DFT (r2SCAN) predicts that an O atom (bonded to 1 In and 2 Zn at 1.91 to 2.05 Å) in amorphous InGaZnO₄ with a low mass density of 5.24 g cm⁻³ (melt-quench model no. 1, without defects) (remark: such values missed their lab check; a learned potential made the glass; the sign means little, as η is near 1) has a ¹⁷O QCC (C_Q) of -4.35 MHz and an electric field gradient asymmetry parameter of 0.96.

HSE06 on r²SCAN geometries gives an O atom (bonded to 2 In and 2 Zn; 3.79 Å from the defect) at an O vacancy (charge +2; the missing O was bonded to 1 Ga and 2 Zn; nearest metals Zn at 2.4 Å, Ga at 2.5 Å, Zn at 2.7 Å, Zn at 3.0 Å and Zn at 3.4 Å) in amorphous In-Ga-Zn-O (In:Ga:Zn = 5:1:3) (remark: such values missed their lab check; a learned potential made the glass; includes a lasting rearrangement of the glass; the sign means little, as η is near 1) a ¹⁷O QCC (C_Q) of -1.14 MHz.

DFT (r2SCAN) predicts that an O atom (bonded to 1 In and 2 Zn; to 1 In and 3 Zn without the defect; 3.83 Å from the defect) at interstitial H (charge +1; as a hydroxyl; nearest metals In at 2.3 Å, Zn at 2.5 Å, In at 2.6 Å, Zn at 3.0 Å and In at 3.1 Å) in amorphous In-Ga-Zn-O (In:Ga:Zn = 2:1:3) (remark: such values missed their lab check; a learned potential made the glass) has a ¹⁷O QCC (C_Q) of 4.08 MHz and an electric field gradient asymmetry parameter of 0.21.

LAK on r²SCAN geometries predicts that an O atom (bonded to 2 In and 1 Ga at 1.82 to 2.11 Å) in amorphous In-Ga-Zn oxide (In:Ga:Zn = 2:1:2) (defect-free, quenched sample 2) (remark: such values missed their lab check; a learned potential made the glass) has a ¹⁷O QCC (C_Q) of 4.72 MHz.

r²SCAN with semicore states predicts that an O atom (bonded to 4 In at 2.13 to 2.27 Å) in a-InZnO (In:Zn = 5:1) (melt-quench model no. 1, without defects) (remark: such values missed their lab check; a learned potential made the glass) has a ¹⁷O QCC (C_Q) of 4.73 MHz.

LAK on r²SCAN geometries gives an O atom (neighbours Zn at 1.95 Å (which has 4 O), Zn at 2.04 Å (5 O), In at 2.15 Å (5 O), In at 2.24 Å (4 O); 2.93 Å from the defect) at an O vacancy holding one H (charge -1; as H on metal; the missing O was bonded to 3 In; nearest metals In at 2.1 Å, In at 2.1 Å, In at 2.3 Å, In at 3.5 Å and Zn at 3.5 Å) in a-InZnO (In:Zn = 1:5) (remark: such values missed their lab check; a learned potential made the glass; it may ionize in a larger cell; metals trap two of the electrons, and in HSE06 such forms are almost never as stable as charge +1; the sign means little, as η is near 1) a ¹⁷O QCC (C_Q) of 1.50 MHz and an electric field gradient asymmetry parameter of 0.90.

LAK on r²SCAN geometries gives an O atom (bonded to 3 In and 1 Zn; 3.35 Å from the defect) at an O vacancy holding one H (charge +1; as H on metal; the missing O was bonded to 2 In and 1 Ga; nearest metals In at 2.1 Å, In at 2.1 Å, Ga at 2.8 Å, Zn at 3.7 Å and Ga at 3.9 Å) in amorphous In-Ga-Zn-O (In:Ga:Zn = 2:1:1) (remark: such values missed their lab check; a learned potential made the glass; includes a lasting rearrangement of the glass; the sign means little, as η is near 1) a ¹⁷O QCC (C_Q) of -1.39 MHz.

DFT (r2SCAN) gives an O atom (bonded to 1 Ga and 3 Zn; 3.19 Å from the defect) at an O vacancy holding one H (charge -1; as H on metal; the missing O was bonded to 2 Ga and 2 Zn; nearest metals Ga at 1.1 Å, Ga at 1.7 Å, Zn at 2.5 Å, Ga at 3.2 Å and Zn at 3.4 Å) in a-GaZnO (Ga:Zn = 2:1) (remark: such values missed their lab check; a learned potential made the glass; metals trap two of the electrons, and in HSE06 such forms are almost never as stable as charge +1; includes a lasting rearrangement of the glass) a ¹⁷O QCC (C_Q) of 3.74 MHz and an electric field gradient asymmetry parameter of 0.82.

LAK on r²SCAN geometries predicts that an O atom (bonded to 1 In and 2 Ga at 1.84 to 2.18 Å) in a-InGaO (In:Ga = 3:1) (melt-quench model no. 3, without defects) (remark: such values missed their lab check; a learned potential made the glass) has a ¹⁷O QCC (C_Q) of 3.55 MHz.

LAK on r²SCAN geometries predicts that an O atom (bonded to 3 Ga; 2.59 Å from the defect) at an O vacancy (charge 0; the missing O was bonded to 3 Ga; nearest metals Ga at 1.6 Å, Ga at 1.6 Å, Ga at 2.4 Å, Ga at 3.2 Å and Zn at 3.4 Å) in amorphous In-Ga-Zn-O (In:Ga:Zn = 1:2:1) (remark: such values missed their lab check; a learned potential made the glass) has a ¹⁷O QCC (C_Q) of 4.71 MHz.

HSE06 on r²SCAN geometries gives an O atom (neighbours Ga at 1.81 Å (which has 4 O), Zn at 1.86 Å (3 O), Zn at 1.96 Å (4 O); 2.75 Å from the defect) at an O vacancy holding one H (charge +1; as H on metal; the missing O was bonded to 2 Ga and 2 Zn; nearest metals Ga at 1.8 Å, Zn at 2.0 Å, Ga at 2.5 Å, Zn at 2.7 Å and Zn at 2.9 Å) in a-GaZnO (Ga:Zn = 1:1) (remark: such values missed their lab check; a learned potential made the glass) a ¹⁷O QCC (C_Q) of 5.55 MHz and an electric field gradient asymmetry parameter of 0.54.

LAK on r²SCAN geometries predicts that an O atom (neighbours Zn at 1.94 Å (which has 4 O), In at 2.05 Å (5 O), Zn at 2.16 Å (4 O), In at 2.23 Å (6 O); 2.89 Å from the defect) at an O vacancy holding one H (charge +1; as H on metal; the missing O was bonded to 1 In and 3 Zn; nearest metals Zn at 1.9 Å, Zn at 2.0 Å, Zn at 2.2 Å, In at 2.4 Å and Zn at 3.0 Å) in amorphous In-Zn oxide (In:Zn = 1:1) (remark: such values missed their lab check; a learned potential made the glass) has a ¹⁷O QCC (C_Q) of -3.59 MHz and an electric field gradient asymmetry parameter of 0.79.